DFT results

compound, symmetry, case, measured, functional, remark, result
ordered Zr0.5Ti0.5As, P63mc, -, -, HSE06 hybrid DFT, -, "near-Fermi-level density of states (DOS, window half-width ≈ 0.2 eV) 0.299 states/eV per atom"
lithium calcium germanide (Li2CaGe), Fm-3m, "(110) surface, 6.9-Å-thick slab", -, DFT (PBEsol), -, "near-Fermi-level density of states (DOS, window half-width ≈ 0.2 eV) 0.274 states/eV per atom"
Rh5Cu, P4/mmm, -, -, WC, -, "near-Fermi-level density of states (DOS, window half-width ≈ 0.2 eV) 1.340 states/eV per atom"
intermetallic Zr2AgIn, P4/mmm, -, -, HISS, -, "near-Fermi-level density of states (DOS, window half-width ≈ 0.2 eV) 0.727 states/eV per atom; avg. Fermi velocity vF 3.798 10⁵ m/s"
intermetallic MgSc3In2, P4/mmm, -, -, DFT-LDA, -, "near-Fermi-level density of states (DOS, window half-width ≈ 0.2 eV) 0.798 states/eV per atom"
calcium lanthanum selenide (Ca4LaSe5), -, "(001) surface slab, ~15 Å thick ({100} of the parent cubic lattice)", -, DFT (PBEsol), -, "near-Fermi-level density of states (DOS, window half-width ≈ 0.2 eV) 0.163 states/eV per atom"
CaRuBN, P4/nmm, -, -, optB86b-vdW, -, "near-Fermi-level density of states (DOS, window half-width ≈ 0.2 eV) 0.515 states/eV per atom"
intermetallic CoPd, P-6m2, "(11-20) surface, 6.6-Å-thick slab", -, r2SCAN meta-GGA, -, "near-Fermi-level density of states (DOS, window half-width ≈ 0.2 eV) 0.808 states/eV per atom; spin polarization near the Fermi level -61.06 %; largest atomic spin magnetic moment 2.320 Bohr magnetons"
Sc4PS4, I4/m, -, -, vdW-DF2, -, "near-Fermi-level density of states (DOS, window half-width ≈ 0.2 eV) 0.318 states/eV per atom"
intermetallic Mn5Rh, P-62m, -, -, r2SCAN meta-GGA, -, "near-Fermi-level density of states (DOS, window half-width ≈ 0.2 eV) 1.156 states/eV per atom"
iridium nickel boride (IrNi3B2), C2/m, "(001) surface, 12.0-Å-thick slab", -, DFT (PBEsol), -, "near-Fermi-level density of states (DOS, window half-width ≈ 0.2 eV) 0.587 states/eV per atom"
VNi2Al3, P4/mmm, -, -, optB86b-vdW, -, "near-Fermi-level density of states (DOS, window half-width ≈ 0.2 eV) 0.453 states/eV per atom"
Pt5Pd3, P4/mmm, -, -, r2SCAN meta-GGA, -, "near-Fermi-level density of states (DOS, window half-width ≈ 0.2 eV) 1.788 states/eV per atom"
intermetallic CaIr2Zn4, I4/mmm, "(101) surface, 8.2-Å-thick slab", -, DFT (PBEsol), -, "near-Fermi-level density of states (DOS, window half-width ≈ 0.2 eV) 0.608 states/eV per atom"
PtTa2Se6, C2/m, "sheet, 2 layers", -, mBEEF, -, "near-Fermi-level density of states (DOS, window half-width ≈ 0.2 eV) 0.146 states/eV per atom"
V3Mo, Cmcm, "(110) surface, 4.9 Å film", -, r2SCAN+D3(BJ)-ATM, -, "near-Fermi-level density of states (DOS, window half-width ≈ 0.2 eV) 1.017 states/eV per atom"
LaYAuZn, P4mm, "(110) surface, 10.2 Å film", -, DFT (PBEsol), -, "near-Fermi-level density of states (DOS, window half-width ≈ 0.2 eV) 0.937 states/eV per atom"
Pt5NiGeSi2, I-4m2, "(100) surface, 7.8-Å-thick slab", -, r2SCAN meta-GGA, doubtful, "near-Fermi-level density of states (DOS, window half-width ≈ 0.2 eV) 0.410 states/eV per atom"
CaYAgAl, F-43m, -, -, DFT-LDA, -, "near-Fermi-level density of states (DOS, window half-width ≈ 0.2 eV) 0.609 states/eV per atom; avg. Fermi velocity vF 4.838 10⁵ m/s"
uranium monoarsenide (UAs), Pm-3m, -, "UAs (rock-salt, Fm-3m): ordered moment = 1.93 μB (for U, neutron scattering)", r2SCAN meta-GGA, -, "near-Fermi-level density of states (DOS, window half-width ≈ 0.2 eV) 0.854 states/eV per atom; avg. Fermi velocity vF 1.595 10⁵ m/s; spin polarization near the Fermi level 87.58 %; largest atomic spin magnetic moment 2.755 Bohr magnetons"
intermetallic TiNbMo, P3m1, "(11-20) surface, 8.9-Å-thick slab", -, r2SCAN+D3(BJ)-ATM+SOC, -, "near-Fermi-level density of states (DOS, window half-width ≈ 0.2 eV) 1.137 states/eV per atom"
Pt4Ag, -, "(101) film, about 10 Å thick ({531} on the underlying cubic axes), with Rh for the outermost Pt", -, HISS, -, "near-Fermi-level density of states (DOS, window half-width ≈ 0.2 eV) 0.365 states/eV per atom; spin polarization near the Fermi level -37.53 %"
intermetallic Y3NiIn2Ga3, P-62m, "(10-10) surface, 18.4-Å-thick slab", -, r2SCAN meta-GGA, -, "near-Fermi-level density of states (DOS, window half-width ≈ 0.2 eV) 0.447 states/eV per atom"
nickel iron selenide (NiFe2Se4), -, "(001) surface slab, ~10 Å thick, outermost Se replaced by Te", -, DFT (PBEsol), -, "near-Fermi-level density of states (DOS, window half-width ≈ 0.2 eV) 0.974 states/eV per atom; spin polarization near the Fermi level -31.62 %; largest atomic spin magnetic moment 2.277 Bohr magnetons"
orthorhombic copper germanium selenide, -, "(010) surface, 17.5-Å-thick slab", -, DFT-LDA, -, "near-Fermi-level density of states (DOS, window half-width ≈ 0.2 eV) 0.127 states/eV per atom"
NbW3Mo, Fmm2, "(010) surface, 4.5 Å film", -, rev-vdW-DF2, -, "near-Fermi-level density of states (DOS, window half-width ≈ 0.2 eV) 1.009 states/eV per atom"
titanium gallium silicide (Ti2GaSi3), Amm2, "(010) surface, 7.1-Å-thick slab", -, r2SCAN meta-GGA, -, "near-Fermi-level density of states (DOS, window half-width ≈ 0.2 eV) 0.481 states/eV per atom"
tantalum molybdenum silicide (TaMoSi), Pnma, "(100) surface, 10.2-Å-thick slab", -, DFT (PBEsol), -, "near-Fermi-level density of states (DOS, window half-width ≈ 0.2 eV) 0.746 states/eV per atom"
intermetallic Ca5Ag, P4/mmm, -, -, HSE06 hybrid DFT, -, "near-Fermi-level density of states (DOS, window half-width ≈ 0.2 eV) 0.864 states/eV per atom"
zirconium aluminum arsenide (Zr6AlAs2), -, "(10-10) surface slab, film thickness ~13 Å, plane indexed on the ordered lattice, Hf replacing the outermost Zr atoms", -, DFT-LDA, -, "near-Fermi-level density of states (DOS, window half-width ≈ 0.2 eV) 0.956 states/eV per atom"
Sc5Ru4Rh, P4/mmm, "(110) surface, 4.5 Å film", -, HSE06 hybrid DFT, -, "near-Fermi-level density of states (DOS, window half-width ≈ 0.2 eV) 0.511 states/eV per atom"
intermetallic MgYAl, P-62m, -, -, HSE12s, -, "near-Fermi-level density of states (DOS, window half-width ≈ 0.2 eV) 0.176 states/eV per atom"